Calculated properties

formula; space group; case; functional; remark; result
two-step thermal ALD of Ir on Ir(111), with an IrCl₃ dose followed by a 1,3-cyclohexadiene dose; -; doses: 10 Pa for 2 s then 100 Pa for 10 s, with 5 s purges, chd: 1,3-cyclohexadiene; a mean-field microkinetic model on r²SCAN+rVV10//rev-vdW-DF2 (worse than guessing on published processes); "this model missed its lab check; unlimited, CVD-like growth from an endless supply of gas, with solid C favoured"; net Ir growth per cycle (400 °C) 11 atoms/nm²
pristine Ru(0001); -; "reaction [C4H7O]* + Hf(OtBu)4 → OtBu* + [C4H7O]Hf(OtBu)3* (Hf(OtBu)4 = tetrakis(tert-butoxo)hafnium) at a full inhibitor layer of butanal (bound by butanal → C4H7O* + ½ H2; 3.8 per nm²), less one molecule per cell,, surface cell area 1.57 nm², p = 10 Pa"; transition-state theory on r²SCAN+rVV10; "not checked against measurements; with estimated vibrations"; "log10 of the net rate per site in s⁻¹, ignoring competing reactions (150 °C) -17.6; log10 of the net rate per site in s⁻¹, ignoring competing reactions (250 °C) -15.3; log10 of the net rate per site in s⁻¹, ignoring competing reactions (350 °C) -13.7"
an isolated pair of neutral Al and Ge atoms; -; lowest electronic state found, relative to the separate atoms; scalar-relativistic Hartree-Fock; not checked against measurements; "interaction energy (0.5 Å apart) 831.7 eV; interaction energy (0.6 Å apart) 490.2 eV; interaction energy (0.7 Å apart) 284.9 eV; interaction energy (0.8 Å apart) 168.3 eV; interaction energy (0.9 Å apart) 104.2 eV; interaction energy (1 Å apart) 67.71 eV"
titanium disilicide (TiSi₂); Fddd, orthorhombic; isolated [100] wire in vacuum, 1.21 nm in diameter,, bulk lattice parameters ordered a < b < c, periodic unit Ti₁₃Si₂₆ with 39 atoms, at 300 K, I ∥ wire axis; PBEsol on rescaled r²SCAN geometries; "not checked against measurements; partly reconstructed from the ideal cut"; "ballistic conductance (Fermi level shifted by -0.2 eV) 5.87 G₀; ballistic conductance (Fermi level shifted by -0.1 eV) 6.02 G₀; ballistic conductance (Fermi level shifted by +0.1 eV) 4.57 G₀; ballistic conductance (Fermi level shifted by +0.2 eV) 5.00 G₀"
amorphous phase of In-Ga-Zn-O with 2:1:1 cation stoichiometry; -; "Ga atom (with a share of the trapped electrons; neighbours O at 1.85, 1.94 and 2.01 Å; nearest metal Ga at 2.64 Å; 1.59 Å from the defect) at an O vacancy (charge 0; the missing O was bonded to 1 In and 2 Ga; nearest metals Ga at 1.6 Å, Ga at 1.6 Å, In at 2.1 Å, Zn at 3.2 Å and In at 3.2 Å)"; LAK ΔSCF on r²SCAN geometries; "not checked against measurements; a learned potential made the glass"; core-level Ga 2p binding-energy shift (relative to its element's mean in the defect-free film) -0.21 eV
gaseous AlH2I; -; -; ωB97X-D3(BJ); -; dipole moment 1.02 D
reaction CH₃C(O)OOH + GeH(GeH₃)(SiH₃)₂ → CH₃COOH + GeH(GeH₃)(SiH₃)(OSiH₃) in aqueous solution; -; 1 M undissociated species in pure water, implicit solvent only; DLPNO-CCSD(T)/CBS//B3LYP-D4 plus ωB97M-V/SMD solvation; checked against only a few measurements; Gibbs energy of reaction at 25 °C -418.6 kJ/mol
an O vacancy near the interface of amorphous Al2O3 on β-Ga2O3(-201); -; 3.1 Å into the β-Ga2O3 from interface 2, at a site bonded to 3 Ga, Fermi level at the VBM of β-Ga2O3, against O2 molecules; HISS; "one site in one model; not checked against measurements"; "formation energy (charge +2) -3.06 eV; formation energy (charge +1) 1.31 eV; formation energy (charge 0) 5.21 eV"
SiC; P63mc; B on C's site at the single Shockley stacking fault (3,1) on (0001), 4H polytype, Zhdanov numbers counted towards the Si face, charge -1, relative to its cubic site in the bulk on the polar fault's lower-energy side; PBEsol on rescaled r²SCAN geometries (VASP); "not checked against measurements; uncertain by about 0.005 eV from the potential step across the fault"; "site energy (0.9 Å from the fault's middle towards the cation face, in cubic stacking) -0.049 eV; site energy (1.6 Å from the fault's middle towards the anion face, in cubic stacking) 0.039 eV"
amorphous In-Ga oxide (In:Ga = 1:1); -; "In atom (with a share of the trapped electrons; neighbours O at 2.20, 2.21, 2.24, 2.40 and 2.54 Å; nearest metal Ga at 2.70 Å; 1.65 Å from the defect) at an O vacancy (charge 0; the missing O was bonded to 1 In and 2 Ga; nearest metals Ga at 1.6 Å, In at 1.6 Å, Ga at 2.7 Å, Ga at 3.0 Å and In at 3.2 Å)"; r²SCAN ΔSCF; "not checked against measurements; a learned potential made the glass"; core-level In 3d binding-energy shift (relative to its element's mean in the defect-free film) -0.42 eV
hcp cobalt metal; P6₃/mmc, hexagonal; Ga_Co; RPBE; this method missed its lab check; "change in formation energy at a hydrostatic volume change of -1.5% 44 meV; change in formation energy at a hydrostatic volume change of +1.5% -44 meV; change in formation energy at -2% biaxial strain in the (001) plane 68 meV; change in formation energy at +2% biaxial strain in the (001) plane -95 meV; change in formation energy at -1% strain under uniaxial stress along [100] 9 meV; change in formation energy at +1% strain under uniaxial stress along [100] -13 meV"
amorphous InGaZnO4 of low density (5.53 g/cm³); -; "In atom (bonded to 6 O; to 5 O without the defect; 3.98 Å from the defect) at an O vacancy holding one H (charge -1; as H on metal; the missing O was bonded to 1 In and 2 Zn; nearest metals Zn at 1.2 Å, In at 1.9 Å, Zn at 2.1 Å, Ga at 3.1 Å and Zn at 3.7 Å)"; HSE06 on r²SCAN geometries; "such values missed their lab check, which had only other elements; a learned potential made the glass; metals trap two of the electrons, and in HSE06 such forms are almost never as stable as charge +1; includes a lasting rearrangement of the glass"; quadrupole coupling C_Q of ¹¹⁵In 227 MHz
amorphous phase of In-Ga-Zn-O with 1:2:1 cation stoichiometry; -; "In atom (bonded to 5 O; 3.21 Å from the defect) at interstitial H (charge +1; as a hydroxyl; nearest metals Zn at 2.3 Å, Ga at 2.5 Å, In at 2.7 Å, Zn at 2.8 Å and Ga at 3.0 Å)"; r²SCAN; "such values missed their lab check, which had only other elements; a learned potential made the glass; includes a lasting rearrangement of the glass; the sign means little, as η is near 1"; "quadrupole coupling C_Q of ¹¹⁵In -175 MHz; field-gradient asymmetry η 0.94"
amorphous phase of In-Ga-Zn-O with 2:1:3 cation stoichiometry; -; "O atom (bonded to 2 In, 1 Ga and 1 Zn; 3.18 Å from the defect) at interstitial H (charge -1; as H on metal; nearest metals In at 1.7 Å, Ga at 2.6 Å, Zn at 2.7 Å, Ga at 2.8 Å and Zn at 3.1 Å)"; r²SCAN; "not checked against measurements; a learned potential made the glass; usually not the lowest form at this charge; includes a lasting rearrangement of the glass; without the cell's charged background, about 0.2 eV higher per unit of positive charge; with the core hole its sign may differ"; "initial-state O 1s binding-energy shift (relative to its element's mean in the defect-free film) 0.45 eV; initial-state O 1s binding-energy shift (relative to the same atom without the defect) -0.04 eV"
amorphous phase of In-Ga-Zn-O with 3:1:1 cation stoichiometry; -; "O atom (neighbours Ga at 1.85 Å (which has 3 O), In at 2.26 Å (6 O), In at 2.35 Å (6 O), In at 2.51 Å (7 O); 3.23 Å from the defect) at an O vacancy (charge +1; the missing O was bonded to 3 In and 1 Ga; nearest metals In at 1.9 Å, Ga at 2.0 Å, In at 2.7 Å, In at 2.7 Å and In at 3.6 Å)"; r²SCAN; "a learned potential made the glass; this form is never the stable one in HSE06"; "net s spin on the atom (in its PAW sphere) 0.003 electrons; net p spin on the atom (in its PAW sphere) 0.041 electrons"
the gas-phase dissociative ionization e⁻ + Li(Me-amd) → Li⁺ + Me-amd + 2 e⁻; -; Me-amd: N,N'-dimethylacetamidinato; r²SCAN-D4//ωB97X-D3(BJ); not checked against measurements; thermochemical threshold energy at 0 K 8.92 eV
CaCo2Si2; I4/mmm; r2SCAN structure; LAK + Boltzmann transport with a constant mean free path; the same calculation in r2SCAN missed its lab check; "apparent carrier density from the size of the mean Hall coefficient at 295 K 12.2 ×10²² cm⁻³; Hall mobility at 295 K per nm of mean free path 0.313 cm²/(V s)"
the gas-phase reaction RuO4 + SiH(OSiH3)3 → RuO2(OSi(OSiH3)3)(OH); -; "second reactant: a molecular model of a hydride; surface modeled: silica"; ωB97M-V//ωB97X-D3(BJ); -; "Eckart tunneling factor at the highest transition state (100 °C) 1.3; Eckart tunneling factor at the highest transition state (200 °C) 1.2; Eckart tunneling factor at the highest transition state (300 °C) 1.1; Eckart tunneling factor at the highest transition state (400 °C) 1.1"
bare RuAl(110); -; Si atom (bonded to 2 H and 2 I) of intact adsorbed SiH2I2, coverage 1.00 per nm²; RPBE ΔSCF on r²SCAN+rVV10 geometries; "its lab check passed, but had no case like this; at best metastable, as a reacted form is lower"; core-level Si 2p3/2 binding energy (from the Fermi level, calibrated to one measured line) 101.04 eV
diamond cubic Si; Fd-3m; interstitial Ti, charge +2, spin 1, about C3v symmetry, nucleus: Si with 4 Si at 2.35 to 2.36 Å, 4.51 Å from the atom with the most spin, mean of 6 alike; DD-PBE0 on HSE06 geometries; -; net spin on the atom (in its Voronoi cell) 0.005 electrons
fluorinated wurtzite ZnO(101̄0) with 11.9 F/nm²; -; ligand transfer F* + B(CH3)3 → CH3* + BF(CH3)2, which hands CH3 to a top Zn atom (originally bonded to 4 F and 1 O), 1.34 nm^2 surface supercell; r²SCAN+rVV10; "not checked against measurements; the surface is metastable, as it has a lower form"; "adsorption energy before reaction (negative if bound) -0.51 eV; reaction energy (from the separated reactants to the separated products) -0.02 eV; reaction energy (from the separated reactants to the adsorbed products, before desorption) -0.64 eV; desorption energy of the gaseous product 0.62 eV; reaction energy (from the separated reactants to the separated products, in the surface's lowest form found) -0.19 eV"
AsH3 adsorbed on bare α-quartz SiO2(0001), closed by siloxane bridges; -; coverage 0.70 per nm², intact; HSE06-D3//r²SCAN+rVV10; not checked against measurements; adsorption energy (negative if bound) -0.26 eV
Fe adatom on free-standing 1H-WS₂ monolayer with a WS_6 vacancy, one W removed with all six nearest S; -; adsorption minimum, periodically repeated 74-atom sheet; r²SCAN+rVV10; -; "highest filled level relative to the vacuum (on the atom's side) -5.74 eV; lowest empty level relative to the vacuum (on the atom's side) -5.58 eV"
an adlayer of atomic Br on Hf/N-terminated HfN(100); -; 1.03 nm² cell; rev-vdW-DF2; "the surface itself rearranges; at best metastable in rev-vdW-DF2; a forced packing, past saturation; the program warned about an electronic state"; "work function (10.7 per nm²) 5.54 eV; mean Bader charge per adsorbate (10.7 per nm²) -0.49 e"
gas-phase conversion of SiH(CH₃)₃ to SiI(CH₃)₃ via protonolysis by HI with release of H₂; -; -; transition-state theory with Eckart tunneling on ωB97M-V//ωB97X-D3(BJ); this method missed its lab check on rates; "log10 of the rate constant in cm³ molecule⁻¹ s⁻¹ (100 °C, high-pressure limit) -30.3; log10 of the rate constant in cm³ molecule⁻¹ s⁻¹ (200 °C, high-pressure limit) -26.6; log10 of the rate constant in cm³ molecule⁻¹ s⁻¹ (300 °C, high-pressure limit) -24.2; log10 of the rate constant in cm³ molecule⁻¹ s⁻¹ (400 °C, high-pressure limit) -22.4"
cobalt disilicide (CoSi₂); Fm3̄m, cubic; CaF2-type, tensile loading along [100] at a fixed hydrostatic tensile stress of 2 GPa, remaining stresses relaxed, σ and ε referenced to the hydrostatic state; r²SCAN; "run without spin, though a magnetic state lies lower at the highest stress; past the first instability in r2SCAN"; "true tensile stress (at 60% tensile strain) 40.3 GPa; true tensile stress (at 62.5% tensile strain) 39.9 GPa; true tensile stress (at 65% tensile strain) 39.4 GPa"
gaseous WF3Cl⁻; -; doublet, anion of: chlorotrifluorotungsten; ωB97X-D3(BJ); -; "highest Hirshfeld spin population on one F atom 0.07; Hirshfeld spin population on the Cl atom 0.08"
the gas-phase reaction PH2Me → PH + CH4; -; -; PBE0-D3(BJ); -; "magnitude of the transition state's imaginary frequency 607 cm-1; P-H distance in the transition state (breaking bond) 1.716 Å; P-C distance in the transition state (breaking bond) 2.473 Å; C-H distance in the transition state (forming bond) 1.174 Å"
amorphous In-Ga-Zn oxide (In:Ga:Zn = 1:1:4); -; "O atom (bonded to 1 Ga and 3 Zn; 2.84 Å from the defect) at interstitial H (charge -1; as a hydroxyl; nearest metals Zn at 2.2 Å, Zn at 2.7 Å, In at 2.7 Å, Zn at 2.7 Å and Zn at 2.8 Å)"; HSE06 on r²SCAN geometries; "such values missed their lab check; a learned potential made the glass; it may ionize in a larger cell; metals trap two of the electrons, and in HSE06 such forms are almost never as stable as charge +1"; quadrupole coupling C_Q of ¹⁷O -3.38 MHz
electron-induced loss of a singly charged fluorine cation from gas-phase TiF₂Cl leaving neutral TiFCl and 2 free electrons; -; -; ωB97M-V//ωB97X-D3(BJ); not checked against measurements; thermochemical threshold energy at 0 K 23.60 eV
monoclinic HfO2; P21/c; Ru on Hf's site, charge +1, spin 3/2, about C1 symmetry, nucleus: O with 1 Ru at 1.93 Å and 2 Hf at 2.11 Å, 1.93 Å from the atom with the most spin; r²SCAN on HSE06 geometries; in a test radical the isotropic part was over 25% off the all-electron value; "isotropic ¹⁷O hyperfine coupling a -5.72 MHz; axial ¹⁷O hyperfine coupling b (A∥ = a + 2b) -4.63 MHz"
disilicon dinitride oxide (Si₂N₂O); Cmc2₁, orthorhombic; Al_Si, charge 0, spin 1/2, about C1 symmetry, nucleus: Al with 1 O at 1.69 Å and 3 N at 1.80 to 1.93 Å, part of the defect, 1.93 Å from the atom with the most spin; HSE06; -; "quadrupole coupling eQVzz/h of ²⁷Al 13.3 MHz; field-gradient asymmetry η 0.15; net spin on the atom (in its Voronoi cell) -0.005 electrons; net s spin on the atom (in its PAW sphere) -0.002 electrons; net p spin on the atom (in its PAW sphere) -0.005 electrons"